formula, system, theory, remark, initial-state O 1s binding-energy shift (relative to its element's mean in the defect-free film) [eV], initial-state O 1s binding-energy shift (relative to the same atom without the defect) [eV]
"amorphous multicomponent oxide with In, Ga and Zn cations in a mole ratio of 1:3:6", "O atom (bonded to 1 In, 1 Ga and 1 Zn; 2.91 Å from the defect) at interstitial H (charge -1; as H on metal; nearest metals Ga at 1.6 Å, Zn at 2.0 Å, Zn at 2.1 Å, Zn at 3.2 Å and Zn at 3.3 Å)", r2SCAN, "not checked against measurements; a learned potential made the glass; usually not the lowest form at this charge; without the cell's charged background, about 0.2 eV higher per unit of positive charge; with the core hole its sign may differ", -0.09, 0.02